Q: What does r²SCAN give for Y2GeC [P63/mmc]?
A: The compression modulus is 89 GPa.

Q: What does HSE06 give for AlPd₄U [F4̄3m] (remark: doubtful: a missing or small moment may come from starting with too little spin, or none)?
A: The formation energy is -0.5 eV/atom.

Task: estimate the rev-vdW-DF2 result for Nb5Se2 [I4/mmm] (remark: doubtful).
Answer: DOS within ~0.2 eV of EF 0.766 states/eV per atom

Task: estimate the PBEsol result for AcCd2BiO6 [R3] (R3 order with 40% unlike pairs).
Answer: theoretical bandgap 0.7 eV

Task: estimate the r²SCAN result for VNiO₄ [Imma] (biaxially strained by +1.2% in the (001) plane).
Answer: lattice constant a 5.768 Å, cell parameter along the b axis 6.193 Å, c-axis lattice parameter 6.668 Å, density ρ 4.841 g/cm^3, mean nearest-neighbour (NN) spacing 1.797 Å and minimum first-shell coordination distance d_min of Ni 1.891 Å

Q: What does r2SCAN+D3(BJ) give for TaVW6S12Se4 [Imm2]?
A: The DOS within ~0.4 eV of EF is 0.072 states/eV per atom, the spin polarization P close to the Fermi level is -12.98 % and the largest local spin magnetic moment μ_spin is 1.381 μB.

Q: What does BLYP+U give for HgNaF₃ [R3c]?
A: The mean atomic volume is 16 Å^3/atom.

Task: estimate the r²SCAN result for Pt4Al5In [Cm].
Answer: DOS within ~0.2 eV of EF 0.167 states/eV per atom

Q: What does PBEsol give for NpSbTe [P4/nmm]?
A: The elastic constant C13 is 35.48 GPa, the elastic constant C33 is 107.3 GPa, the elastic constant C44 is 38.23 GPa, the largest local spin magnetic moment μ_spin is 3.594 μB, the polycrystalline Poisson's ratio ν (Hill average) is 0.273 and the longitudinal sound velocity vl (polycrystalline) is 3.443 km s⁻¹.

Task: estimate the r2SCANh result for Ta₂MgBa₃Se₉ [P3̄m1].
Answer: theoretical bandgap 0.7 eV

Q: What does PBEsol give for IrLaAs [I4₁md] (uniaxially strained by -4.5% along [100], zero transverse strain) (remark: doubtful: the average over energy may be far from the value at the Fermi level itself, and can even change the other way)?
A: The DOS within ~0.2 eV of EF is 0.554 states/eV per atom.

Task: estimate the PBEsol result for Bi₄Au₄Ba [I4/m].
Answer: compression modulus 49 GPa

Q: What does PBEsol give for Fe₁₇La₂ [R3̄m] (biaxially strained by +2% in the (0001) plane)?
A: The magnetic moment is 1.7 μB/atom.

Q: What does revTPSS give for ilmenite-type zinc metatitanate [R3̄] (uniaxial [0001] strain of +0.5%)?
A: The theoretical lowest direct band-gap energy E_dir is 3.294 eV.
Experimentally, unstrained ZnTiO3 (R-3) has a band gap of 3.06 eV.

Task: estimate the PBEsol+SOC result for CsReCl6 [R-3m] (at 1 GPa).
Answer: DOS within ~0.2 eV of EF 0.569 states/eV per atom, largest local spin magnetic moment μ_spin 1.362 μB and maximum absolute local orbital moment 0.245 μB

Q: What does r²SCAN give for KMnBiCl6 [P312] (spins ferromagnetic) (remark: doubtful)?
A: The c-axis lattice parameter is 6.721 Å.

Q: What does HSE06 give for SnCo₃Y₃ [Cmcm]?
A: The magnetic moment is 0.5 μB/atom.

Task: estimate the SevenNet-0 (machine-learned potential) result for NiZr₂Si₃ [P6₃/mmc].
Answer: formation energy -0.7 eV/atom

Q: What does PBEsol give for ordered Si₂.₅Ge₁.₅C [R3m]?
A: The formation energy is 0.3 eV/atom.

Q: What does LDA give for Bi₂Sc₆SbTe₃ [C2/m] (biaxially strained by -1.5% in the (001) plane)?
A: The theoretical bandgap is 0.0 eV.

Q: What does HSE06+D3(BJ) give for C₄H₁₀Br₂CuN₁₀ [P1̄] (under an applied pressure of 8 GPa)?
A: The direction-averaged hole mass mh (harmonic mean) is 1.996 m_e and the largest local spin magnetic moment μ_spin is 0.673 μB.

Q: What does PET-OMat-S (machine-learned potential) give for Bi₂AuK₂Cs₃ [R3̄m]?
A: The formation energy is -0.4 eV/atom.

Task: estimate the rVV10 result for C₆H₈Cl₂N₂Pd [P2/c] (biaxially strained by -1% in the (010) plane).
Answer: theoretical lowest direct band-gap energy E_dir 1.149 eV

Task: estimate the r²SCAN result for Ga₅NPAs₃ [Imm2].
Answer: formation energy -0.3 eV/atom